When TiSi (titanium silicide) (Cmmm) ((001)-plane biaxial strain: +3%) is calculated with DFT-LDA (remark: without LO-TO splitting), the highest-frequency Γ mode without LO–TO splitting is 366 cm^-1. We ran MACE-MPA-0 (machine-learned potential) on Ga5SbSe4Te5 (Cm) (remark: doubtful: it relaxed to a cell whose proportions differ from the given one's by over 8%; without LO-TO splitting) and found that its highest-frequency Γ mode without LO–TO splitting is 231 cm^-1.